1. ScCo in Pm-3m, Ti substituting for Sc, 1 in 16: B1WC (remark: doubtful: the moment doesn't fit the electron count, so bands are partly filled on this k-mesh) calculated gap between filled and empty levels 0.000 eV, net spin moment of the cell 2.5 μB, largest spin moment on one atom 1.142 μB